a Si dangling bond (backed by three Si) with added F near the interface of SiO2 on Si0.75Ge0.25(001) strained to Si (0.8 Å into the Si0.75Ge0.25 from interface 2) was studied in DFT-HSE06 (remark: one site in one model; the site was built around H, so may be tight; a lower structure may be missing; not checked against measurements), where its binding energy Eb referenced to an isolated F atom, positive for a bound state, with the defect charge unchanged at 0 equals 5.49 eV, its F binding energy Eb (free-atom reference, EF at the Si0.75Ge0.25 VBM, positive = bound) equals 5.49 eV, its binding energy with respect to free atomic fluorine for a mid-gap Fermi level in Si0.75Ge0.25 (positive means favourable) equals 5.49 eV and its E_bind(F) (isolated-atom reference, exothermic positive, EF = E_CBM of Si0.75Ge0.25) equals 5.26 eV.

the oxygen vacancy with an added fluorine atom near the interface of amorphous Al2O3 deposited on monolayer MoS2 (z = 1.5 Å into amorphous Al2O3, with z = 0 at interface 1) was studied in HISS (remark: one site in one model; includes a wider rearrangement of the stack; a lower structure may be missing; not checked against measurements), where its E_bind (free F atom reference, >0 = bound), EF = E_VBM of single-layer MoS2 equals 3.86 eV, its binding energy of F relative to the free atom (positive = bound), Fermi energy at the gap centre of monolayer MoS2 equals 4.93 eV and its energy released on binding a free F atom, Fermi level at the conduction band minimum of monolayer MoS2 equals 6.01 eV.